First-principles data

When GdPd3As2 [C2/m] is calculated with PBE+U, the volume is 18 Å3/atom. When PdNiSi [F-43m] is calculated with DFT (PBE), the volume is 15 Å3/atom.